Computed values

aqueous acid–base equilibrium C6H10N3O2⁺ ⇌ H⁺ + C6H9N3O2, ligand, in any protonation state: L-histidinate by ωB97M-V/SMD//B3LYP-D4 with 12 explicit outer waters (remark: the method's mean absolute error on like measurements is 1.1 log units) => pK_a at 25 °C 6.4, standard reaction Gibbs energy at 25 °C 36.6 kJ mol⁻¹
aqueous-phase deprotonation [Zn(C3H4N2)(H2O)5]²⁺ → [Zn(C3H4N2)(OH)(H2O)3]⁺ + H⁺ + H2O, ligand, in any protonation state: pyrazole by PBE0-D3(BJ)/SMD//B3LYP-D4 with 12 explicit outer waters (remark: the same calculation in ωB97M-V/SMD missed its lab check; the method's mean absolute error on like measurements is 2.2 log units) => pK_a at 25 °C 5.0
ionization equilibrium [W(OH)3(H2O)3]⁺ ⇌ H⁺ + [W(OH)4(H2O)2] in aqueous media by ωB97M-V/SMD//B3LYP-D4 with 12 explicit outer waters (remark: this method missed its lab check; the method's mean absolute error on like measurements is 1.6 log units) => pK_a at 25 °C 4.2, standard reaction Gibbs energy at 25 °C 24.2 kJ mol⁻¹
acid ionization [ZrF2(OH)2(H2O)2](aq) ⇌ H⁺(aq) + [ZrF2(OH)3(H2O)]⁻(aq) by LC-ωPBE-D3(BJ)/SMD//B3LYP-D4 with no outer waters and a literature proton hydration energy (remark: the same calculation in ωB97M-V/SMD missed its lab check; the method's mean absolute error on like measurements is 4.1 log units) => pK_a at 25 °C 9.7
the aqueous equilibrium [Pt(NH3)2(H2O)2]²⁺ ⇌ [Pt(NH3)2(OH)(H2O)]⁺ + H⁺ by ωB97M-V/C-PCM//B3LYP-D4 with no outer waters and a literature proton hydration energy (remark: the same calculation in ωB97M-V/SMD missed its lab check) => pK_a at 25 °C -0.9
the aqueous equilibrium [VO(H2O)5]²⁺ ⇌ [VO(OH)(H2O)4]⁺ + H⁺ by LC-ωPBE-D3(BJ)/SMD//B3LYP-D4 with no outer waters and a literature proton hydration energy (remark: the same calculation in ωB97M-V/SMD missed its lab check; the method's mean absolute error on like measurements is 4.1 log units) => pK_a at 25 °C 1.7
loss of H⁺ from [TaF4(OH)2]⁻ to give [TaOF4(OH)]²⁻ in aqueous solution by ωB97M-V/C-PCM//B3LYP-D4 with no outer waters and a literature proton hydration energy (remark: the same calculation in ωB97M-V/SMD missed its lab check) => pK_a at 25 °C 11.0
the aqueous equilibrium [SeO3(OH)]⁻ ⇌ [SeO4]²⁻ + H⁺ by LC-ωPBE-D3(BJ)/SMD//B3LYP-D4 with no outer waters and a literature proton hydration energy (remark: the same calculation in ωB97M-V/SMD missed its lab check; the method's mean absolute error on like measurements is 4.1 log units) => pK_a at 25 °C 5.8
the aqueous equilibrium [ZrCl(OH)(H2O)6]²⁺ ⇌ [ZrCl(OH)2(H2O)3]⁺ + 2 H2O + H⁺ by r²SCAN-D4/SMD//B3LYP-D4 with no outer waters and a literature proton hydration energy (remark: the same calculation in ωB97M-V/SMD missed its lab check; the method's mean absolute error on like measurements is 4.0 log units) => pK_a at 25 °C -5.1
acid–base equilibrium [Ga(NH3)3(H2O)3]³⁺ ⇌ H⁺ + [Ga(NH3)3(OH)(H2O)2]²⁺ in aqueous medium by ωB97M-V/SMD//B3LYP-D4 with 12 explicit outer waters plus a DLPNO-CCSD(T) correction found without them (remark: the same calculation in ωB97M-V/SMD missed its lab check; the method's mean absolute error on like measurements is 1.9 log units) => pK_a at 25 °C 1.8
the aqueous equilibrium [Sb(OH)(H2O)4]²⁺ ⇌ [Sb(OH)2(H2O)2]⁺ + H2O + H⁺ by r²SCAN-D4/SMD//B3LYP-D4 with 12 explicit outer waters (remark: the same calculation in ωB97M-V/SMD missed its lab check; the method's mean absolute error on like measurements is 2.6 log units) => pK_a at 25 °C -4.8
the aqueous equilibrium [Ge(H2O)4]²⁺ ⇌ [Ge(OH)(H2O)3]⁺ + H⁺ by LC-ωPBE-D3(BJ)/SMD//B3LYP-D4 with no outer waters and a literature proton hydration energy (remark: the same calculation in ωB97M-V/SMD missed its lab check; the method's mean absolute error on like measurements is 4.1 log units) => pK_a at 25 °C -7.5
loss of H⁺ from [NbOCl2(OH)2(H2O)]⁻ to give [NbOCl2(OH)3]²⁻ in aqueous solution by r²SCAN-D4/SMD//B3LYP-D4 with no outer waters and a literature proton hydration energy (remark: the same calculation in ωB97M-V/SMD missed its lab check; the method's mean absolute error on like measurements is 4.0 log units) => pK_a at 25 °C 6.9
acid ionization [MoOF4(H2O)](aq) ⇌ H⁺(aq) + [MoOF4(OH)]⁻(aq) by DLPNO-CCSD(T)/CBS//B3LYP-D4 plus ωB97M-V/SMD solvation with no outer waters and a literature proton hydration energy (remark: the same calculation in ωB97M-V/SMD missed its lab check; the method's mean absolute error on like measurements is 4.4 log units) => pK_a at 25 °C -2.2
acid ionization [TaO(OH)3(H2O)2](aq) ⇌ H⁺(aq) + [TaO(OH)4(H2O)]⁻(aq) by PBE0-D3(BJ)/SMD//B3LYP-D4 with no outer waters and a literature proton hydration energy (remark: the same calculation in ωB97M-V/SMD missed its lab check; the method's mean absolute error on like measurements is 4.1 log units) => pK_a at 25 °C 7.3
[VCl(H2O)5]²⁺(aq) ⇌ [VCl(OH)(H2O)4]⁺(aq) + H⁺(aq) by r²SCAN-D4/SMD//B3LYP-D4 with no outer waters and a literature proton hydration energy (remark: the same calculation in ωB97M-V/SMD missed its lab check; the method's mean absolute error on like measurements is 4.0 log units) => pK_a at 25 °C -4.2
aqueous equilibrium [RuF5(H2O)]²⁻ ⇌ [RuF5(OH)]³⁻ + H⁺ by PBE0-D3(BJ)/SMD//B3LYP-D4 with 12 explicit outer waters (remark: the same calculation in ωB97M-V/SMD missed its lab check; the method's mean absolute error on like measurements is 2.2 log units) => pK_a at 25 °C 9.6
the aqueous equilibrium C3H8NO3⁺ ⇌ C3H7NO3 + H⁺, ligand, in any protonation state: L-serinate by ωB97M-V/SMD//B3LYP-D4 with no outer waters and a literature proton hydration energy (remark: this method missed its lab check; the method's mean absolute error on like measurements is 3.0 log units) => pK_a at 25 °C 0.0, standard reaction Gibbs energy at 25 °C -0.1 kJ mol⁻¹
the aqueous equilibrium [VO2Cl2]⁻ + H2O ⇌ [VO2Cl2(OH)]²⁻ + H⁺ by PBE0-D3(BJ)/SMD//B3LYP-D4 with 12 explicit outer waters (remark: the same calculation in ωB97M-V/SMD missed its lab check; the method's mean absolute error on like measurements is 2.2 log units) => pK_a at 25 °C 6.9
acid ionization [SnCl2(OH)2(H2O)2](aq) ⇌ H⁺(aq) + [SnCl2(OH)3(H2O)]⁻(aq) by ωB97M-V/C-PCM//B3LYP-D4 with no outer waters and a literature proton hydration energy (remark: the same calculation in ωB97M-V/SMD missed its lab check) => pK_a at 25 °C -0.8
the aqueous equilibrium [Cu(C2O4)(H2O)]⁻ ⇌ [Cu(C2O4)(OH)]²⁻ + H⁺, ligand, in any protonation state: oxalate by PBE0-D3(BJ)/SMD//B3LYP-D4 with 12 explicit outer waters (remark: the same calculation in ωB97M-V/SMD missed its lab check; the method's mean absolute error on like measurements is 2.2 log units) => pK_a at 25 °C 9.1
the aqueous equilibrium [MoO(OH)3(H2O)] ⇌ [MoO(OH)4]⁻ + H⁺ by ωB97M-V/SMD//B3LYP-D4 with 12 explicit outer waters (remark: this method missed its lab check; the method's mean absolute error on like measurements is 1.6 log units) => pK_a at 25 °C 4.3, standard reaction Gibbs energy at 25 °C 24.8 kJ mol⁻¹
aqueous-phase deprotonation [ZrF(OH)(H2O)6]²⁺ → [ZrF(OH)2(H2O)4]⁺ + H⁺ + H2O by ωB97M-V/SMD//B3LYP-D4 with 12 explicit outer waters (remark: this method missed its lab check; the method's mean absolute error on like measurements is 1.6 log units) => pK_a at 25 °C 4.4, standard reaction Gibbs energy at 25 °C 24.9 kJ mol⁻¹
the aqueous equilibrium [Ti(C2H4NO2)(OH)3(H2O)] ⇌ [TiO(C2H4NO2)(OH)2(H2O)]⁻ + H⁺, ligand, in any protonation state: glycinate by PBE0-D3(BJ)/SMD//B3LYP-D4 with no outer waters and a literature proton hydration energy (remark: the same calculation in ωB97M-V/SMD missed its lab check; the method's mean absolute error on like measurements is 4.1 log units) => pK_a at 25 °C 10.1
acid ionization [Rh(OH)3(H2O)3](aq) ⇌ H⁺(aq) + [Rh(OH)4(H2O)2]⁻(aq) by r²SCAN-D4/SMD//B3LYP-D4 with 12 explicit outer waters (remark: the same calculation in ωB97M-V/SMD missed its lab check; the method's mean absolute error on like measurements is 2.6 log units) => pK_a at 25 °C 7.0
the aqueous equilibrium [NbO(O2)2(H2O)2]⁻ ⇌ [NbO(O2)2(OH)]²⁻ + H2O + H⁺, ligand, in any protonation state: peroxide by ωB97M-V/C-PCM//B3LYP-D4 with no outer waters and a literature proton hydration energy (remark: the same calculation in ωB97M-V/SMD missed its lab check) => pK_a at 25 °C 5.8
ionization equilibrium C4H7NO4 ⇌ H⁺ + C4H6NO4⁻ (aqueous), ligand, in any protonation state: iminodiacetate by ωB97M-V/SMD//B3LYP-D4 with no outer waters and a literature proton hydration energy (remark: this method missed its lab check; the method's mean absolute error on like measurements is 3.0 log units) => pK_a at 25 °C 1.9, standard reaction Gibbs energy at 25 °C 10.8 kJ mol⁻¹
aqueous deprotonation with ligand loss [VO(OH)(H2O)4]⁺ → [VO(OH)2(H2O)2] + H2O + H⁺ by LC-ωPBE-D3(BJ)/SMD//B3LYP-D4 with no outer waters and a literature proton hydration energy (remark: the same calculation in ωB97M-V/SMD missed its lab check; the method's mean absolute error on like measurements is 4.1 log units) => pK_a at 25 °C 2.8
ionization equilibrium [Zr(OH)3(H2O)3]⁺ ⇌ H⁺ + [Zr(OH)4(H2O)2] in aqueous media by PBE0-D3(BJ)/SMD//B3LYP-D4 with no outer waters and a literature proton hydration energy (remark: the same calculation in ωB97M-V/SMD missed its lab check; the method's mean absolute error on like measurements is 4.1 log units) => pK_a at 25 °C 5.9
reaction of [OsO4] with H2O in water to give [OsO4(OH)]⁻ and H⁺ by DLPNO-CCSD(T)/CBS//B3LYP-D4 plus ωB97M-V/SMD solvation with no outer waters and a literature proton hydration energy (remark: the same calculation in ωB97M-V/SMD missed its lab check; the method's mean absolute error on like measurements is 4.4 log units) => pK_a at 25 °C 19.4
[CoCl(H2O)5]²⁺(aq) ⇌ [CoCl(OH)(H2O)4]⁺(aq) + H⁺(aq) by LC-ωPBE-D3(BJ)/SMD//B3LYP-D4 with no outer waters and a literature proton hydration energy (remark: the same calculation in ωB97M-V/SMD missed its lab check; the method's mean absolute error on like measurements is 4.1 log units; a closed shell was kept, though an open one is lower; a species may have a lower form) => pK_a at 25 °C -1.1
acid ionization [Zn(C2H6O7P2)(H2O)4](aq) ⇌ H⁺(aq) + [Zn(C2H5O7P2)(H2O)4]⁻(aq), ligand, in any protonation state: 1-hydroxyethane-1,1-diphosphonate by r²SCAN-D4/SMD//B3LYP-D4 with 12 explicit outer waters (remark: the same calculation in ωB97M-V/SMD missed its lab check; the method's mean absolute error on like measurements is 2.6 log units) => pK_a at 25 °C -1.8